Calculations on CaYMgAl in F-43m, #216 with r²SCAN yield a distance between the nearest calcium and aluminum atoms of 3.24 angstrom, a distance between the nearest calcium and magnesium atoms of 3.24 angstrom and a distance between the nearest yttrium and magnesium atoms of 3.24 angstrom.
With r²SCAN, we obtain for V5Cr in Cmmm, #65 a distance between the nearest vanadium and chromium atoms of 2.49 angstrom and a first-neighbor distance r(V–V) of 2.51 angstrom.
With r²SCAN, we obtain for Ti4Fe4Si7 in I4/mmm, #139 a distance between the nearest iron and silicon atoms of 2.31 angstrom, a first-neighbor distance r(Si–Si) of 2.37 angstrom and a distance between the nearest titanium and silicon atoms of 2.60 angstrom.
Calculations on MgAg2Sn in P4/mmm, #123 with r²SCAN yield a first-neighbor distance r(Ag–Ag) of 2.87 angstrom, a distance between the nearest magnesium and silver atoms of 2.91 angstrom and a distance between the nearest silver and tin atoms of 3.02 angstrom.
Calculations on Na6ZnF8 in Fm-3m with r²SCAN yield a distance between the nearest zinc and fluorine atoms of 2.04 angstrom and a distance between the nearest sodium and fluorine atoms of 2.29 angstrom.
With r²SCAN, we obtain for TiAgB in P-3m1 a first-neighbor distance r(B–B) of 1.74 angstrom, a distance between the nearest titanium and boron atoms of 2.32 angstrom and a distance between the nearest titanium and silver atoms of 2.88 angstrom.
With r²SCAN+rVV10, we obtain for NaHg2OsO4 in I-4m2, #119 a distance between the nearest osmium and oxygen atoms of 1.74 angstrom, a distance between the nearest sodium and oxygen atoms of 2.19 angstrom and a distance between the nearest mercury and oxygen atoms of 3.20 angstrom.
With r²SCAN+U+rVV10, we obtain for CsYMnI6 in P312, #149 a distance between the nearest manganese and iodine atoms of 2.92 angstrom, a distance between the nearest yttrium and iodine atoms of 3.02 angstrom and a distance between the nearest cesium and iodine atoms of 3.78 angstrom.
With r²SCAN, we obtain for AgZr6N4 in Cmcm, #63 a distance between the nearest zirconium and nitrogen atoms of 2.20 angstrom and a distance between the nearest silver and zirconium atoms of 2.76 angstrom.
With r²SCAN+U, we obtain for RbMnPuCl6 in P-31c a distance between the nearest manganese and chlorine atoms of 2.56 angstrom, a distance between the nearest plutonium and chlorine atoms of 2.74 angstrom and a distance between the nearest rubidium and chlorine atoms of 3.30 angstrom.
Calculations on Ag2NpBr5 in P1, #1 with r²SCAN+rVV10 yield a distance between the nearest silver and bromine atoms of 2.73 angstrom and a distance between the nearest neptunium and bromine atoms of 2.85 angstrom.
With r²SCAN, we obtain for Y12Ni6In in Im-3, #204 a first-neighbor distance r(Ni–Ni) of 2.34 angstrom, a distance between the nearest yttrium and nickel atoms of 2.67 angstrom and a distance between the nearest yttrium and indium atoms of 3.48 angstrom.
With r²SCAN+rVV10, we obtain for Rb4NaCuO2Se in P4/mmm, #123 a distance between the nearest copper and oxygen atoms of 1.79 angstrom, a distance between the nearest sodium and oxygen atoms of 2.21 angstrom, a distance between the nearest rubidium and oxygen atoms of 2.84 angstrom and a distance between the nearest rubidium and selenium atoms of 3.49 angstrom.
With r²SCAN, we obtain for HfCu2Au in Pmmn a distance between the nearest copper and gold atoms of 2.63 angstrom and a distance between the nearest hafnium and copper atoms of 2.72 angstrom.
With r²SCAN, we obtain for TlSr2NbO6 in P21/c a distance between the nearest niobium and oxygen atoms of 1.99 angstrom, a distance between the nearest thallium and oxygen atoms of 2.24 angstrom and a distance between the nearest strontium and oxygen atoms of 2.49 angstrom.
With r²SCAN, we obtain for SrRuPF in P4/nmm, #129 a distance between the nearest ruthenium and phosphorus atoms of 2.33 angstrom and a distance between the nearest strontium and fluorine atoms of 2.46 angstrom.
Calculations on ordered Cs1.5K0.5SeO3 in P-3m1, #164 with r²SCAN yield a distance between the nearest selenium and oxygen atoms of 1.70 angstrom, a distance between the nearest potassium and oxygen atoms of 2.73 angstrom and a distance between the nearest cesium and oxygen atoms of 3.12 angstrom.
Calculations on Ca2MgGa6 in P-3m1, #164 with r²SCAN yield a first-neighbor distance r(Ga–Ga) of 2.65 angstrom, a distance between the nearest magnesium and gallium atoms of 2.78 angstrom and a distance between the nearest calcium and gallium atoms of 3.21 angstrom.
With r²SCAN+rVV10, we obtain for C11H20AuClN4O in P-1, #2 a distance between the nearest hydrogen and oxygen atoms of 0.99 angstrom, a distance between the nearest hydrogen and carbon atoms of 1.08 angstrom, a distance between the nearest nitrogen and carbon atoms of 1.35 angstrom, a distance between the nearest gold and carbon atoms of 2.02 angstrom and a distance between the nearest hydrogen and chlorine atoms of 2.04 angstrom.
Calculations on Pt5Cu6Zn in Immm, #71 with r²SCAN yield a distance between the nearest platinum and copper atoms of 2.58 angstrom and a distance between the nearest platinum and zinc atoms of 2.63 angstrom.
Calculations on LaNiCuP2 in I-4m2 with r²SCAN yield a distance between the nearest copper and phosphorus atoms of 2.29 angstrom, a distance between the nearest nickel and phosphorus atoms of 2.29 angstrom and a distance between the nearest lanthanum and phosphorus atoms of 3.14 angstrom.
Calculations on Cs3TlCe2Se6 in C2/m, #12 with r²SCAN+rVV10 yield a distance between the nearest cerium and selenium atoms of 2.87 angstrom, a distance between the nearest thallium and selenium atoms of 3.20 angstrom and a distance between the nearest cesium and selenium atoms of 3.44 angstrom.
With r²SCAN, we obtain for Zr2TiAu in P42/mmc a first-neighbor distance r(Zr–Zr) of 2.64 angstrom, a first-neighbor distance r(Ti–Ti) of 2.71 angstrom and a distance between the nearest titanium and gold atoms of 3.01 angstrom.
With r²SCAN+rVV10, we obtain for La4C2Cl5 in Immm, #71 a first-neighbor distance r(C–C) of 1.42 angstrom, a distance between the nearest lanthanum and carbon atoms of 2.30 angstrom and a distance between the nearest lanthanum and chlorine atoms of 2.95 angstrom.
With r²SCAN, we obtain for Sc3Zn4Ga2 in C2/m, #12 a first-neighbor distance r(Zn–Zn) of 2.46 angstrom, a distance between the nearest zinc and gallium atoms of 2.50 angstrom and a distance between the nearest scandium and zinc atoms of 2.87 angstrom.
With r²SCAN+rVV10, we obtain for CsRbZrCl6 in P-31c, #163 a distance between the nearest zirconium and chlorine atoms of 2.48 angstrom, a distance between the nearest rubidium and chlorine atoms of 3.30 angstrom and a distance between the nearest cesium and chlorine atoms of 3.40 angstrom.
With r²SCAN+rVV10, we obtain for C12H10F3N3O in P-1, #2 a distance between the nearest hydrogen and nitrogen atoms of 1.02 angstrom, a distance between the nearest carbon and hydrogen atoms of 1.08 angstrom, a distance between the nearest carbon and nitrogen atoms of 1.15 angstrom, a distance between the nearest carbon and oxygen atoms of 1.23 angstrom, a distance between the nearest carbon and fluorine atoms of 1.34 angstrom and a first-neighbor distance r(C–C) of 1.38 angstrom.
With r²SCAN+rVV10, we obtain for C13H10Ag3As2NO5 in P-1 a distance between the nearest silver and oxygen atoms of 2.14 angstrom.
With r²SCAN+U, we obtain for LiNiF4 in P21/c, #14 a distance between the nearest nickel and fluorine atoms of 1.79 angstrom and a distance between the nearest lithium and fluorine atoms of 1.99 angstrom.
With r²SCAN, we obtain for ScAl3 in P63/mmc, #194 a first-neighbor distance r(Al–Al) of 2.76 angstrom and a distance between the nearest scandium and aluminum atoms of 2.93 angstrom.
Calculations on CaNi3Al2 in P6/mmm, #191 with r²SCAN yield a distance between the nearest nickel and aluminum atoms of 2.41 angstrom and a distance between the nearest calcium and aluminum atoms of 3.03 angstrom.
Calculations on C17H16N2 in P-1, #2 with r²SCAN+rVV10 yield a distance between the nearest carbon and hydrogen atoms of 1.08 angstrom, a distance between the nearest carbon and nitrogen atoms of 1.28 angstrom and a first-neighbor distance r(C–C) of 1.39 angstrom.